According to DFT-PBEsol, a neutral vacancy on the tungsten sublattice (V(W)) (next to 9 Al and 3 Cu) in trigonal Ag1 Al8 Cu1 W2 in P312 (pure-element reservoirs, 36-atom supercell) has an E_f of 1.27 eV.

At the DFT-PBEsol level, a neutral vacancy on the silicon sublattice (V(Si)) (next to 2 Ge and 2 Si) in orthorhombic Ge1 Si2 Sn1 in Pmm2 (32-atom supercell at +1.5% (001) epitaxial strain ({001} in tetragonal indexing), pure-element chemical potentials) shows an E_f of 2.64 eV.

At the WC level, a neutral vacancy on the nitrogen sublattice (V(N)) (next to 2 Al and 2 B) in tetragonal Al1 B1 N2 in P-4m2 (pure-element reservoirs, 32-atom supercell) (remark: doubtful: it includes the strain energy of another functional's geometry) shows an E_f of 5.26 eV.

At the SCAN+rVV10 level, a neutral Mg interstitial in SrMg8Ir4 in I4/mmm (52-atom cell, from the pure elements) (remark: doubtful: it includes the strain energy of another functional's geometry) shows an E_f of 1.90 eV.

According to r2SCAN+SOC, a neutral vacancy on the sulfur sublattice (V(S)) (next to 1 Cd and 5 Pb) in monoclinic Cd1 Pb6 S8 Sn1 in P2/m (pure-element reservoirs, 32-atom supercell) (remark: doubtful: it includes the strain energy of another functional's geometry) has an E_f of 2.17 eV.

According to LAK, a neutral Si-on-Ge antisite (next to 2 Ge and 2 Si) in Ge5Si9C2 in Pm (32-atom cell, from the pure elements) (remark: doubtful: it includes the strain energy of another functional's geometry) has an E_f of -0.29 eV.

According to DFT-PBEsol, a neutral vacancy on the hafnium sublattice (V(Hf)) (site 4 of 5) in monoclinic Hf5 N4 O6 Zr1 in Cm (pure-element reservoirs, 32-atom supercell) has an E_f of 13.69 eV.

At the DFT-PBEsol level, a neutral Zn vacancy (site 1 of 3) in MgZnO2 in Pmm2 (32-atom cell, from the pure elements) shows an E_f of 5.91 eV.

At the DFT-HSE06 level, a neutral Rb vacancy (site 2 of 2) in Rb2Po3 in Cc (30-atom cell, Rb-rich) (remark: doubtful: it includes the strain energy of another functional's geometry) shows an E_f of 2.60 eV.

At the DFT-r2SCAN level, a neutral vacancy on the yttrium sublattice (V(Y)) (next to 3 Ca, 12 Mg and 1 Y) in trigonal Ca1 Mg8 Y3 in P3m1 (pure-element reservoirs, 36-atom supercell) shows an E_f of 1.67 eV.

At the BEEF-vdW level, a neutral Ni vacancy in ScNi4Au in F-43m (24-atom cell, from the pure elements) (remark: doubtful: it includes the strain energy of another functional's geometry) shows an E_f of 1.10 eV.

At the DFT-r2SCAN level, a neutral C vacancy (next to 4 Si) in WSi2C3 in P3m1 (24-atom cell, from the pure elements) shows an E_f of 2.32 eV.

At the WC level, a neutral Si vacancy in SnGeSi2O8 in P-4 (48-atom cell, from the pure elements) (remark: doubtful: it includes the strain energy of another functional's geometry) shows an E_f of 13.70 eV.

At the DFT-r2SCAN level, a neutral vacancy on the germanium sublattice (V(Ge)) in wurtzite-stannite Cu2MnGeSe4 (pure-element reservoirs, 32-atom supercell) shows an E_f of 2.23 eV.

At the PBEsol+D3(BJ) level, neutral antisite selenium on the mercury sublattice (Se(Hg)) (site 4 of 5) in triclinic Cd1 Hg5 Se1 Te5 in P1 (pure-element reservoirs, 24-atom supercell) (remark: doubtful: it includes the strain energy of another functional's geometry) shows an E_f of 1.50 eV.

According to r2SCAN+SOC, a neutral P vacancy in RbNa2Cu3P2 in R-3m (32-atom cell, from the pure elements) (remark: doubtful: it includes the strain energy of another functional's geometry) has an E_f of 3.36 eV.